* the gas-phase dissociative ionization e⁻ + NbO2F → NbO2⁺ + F + 2 e⁻: CCSD(T)//ωB97X-D3(BJ) (remark: not checked against measurements; some of this molecule's thresholds have a large triples correction) thermochemical threshold Eth(0 K) 13.83 eV